{"formula": "Ac2 Br1 Cl1 O2", "sg": "P4mm, No. 99", "xc": "r²SCAN", "density [g/cm3]": 7.366, "mean nearest-neighbor separation [angstrom]": 2.767, "mean interatomic distance between bromine and its 18 nearest neighbouring atoms [angstrom]": 3.699, "mean interatomic distance between chlorine and its 18 nearest neighbouring atoms [angstrom]": 3.660}
{"formula": "Co1 Ni1 Pd1 Sn4", "sg": "P1, No. 1", "xc": "r²SCAN", "density [g/cm3]": 8.911, "mean nearest-neighbor separation [angstrom]": 2.645, "mean interatomic distance between nickel and its 10 nearest neighbouring atoms [angstrom]": 2.683, "mean interatomic distance between cobalt and its 10 nearest neighbouring atoms [angstrom]": 2.680}